Simulation summary

gaseous CrF was studied in PBE0-D3(BJ), where its Cr-F bond length (central atom to ligand) equals 1.780 angstrom, its IAO charge on the central Cr equals 0.66 e and its Bader charge of the central Cr atom equals 0.74 e.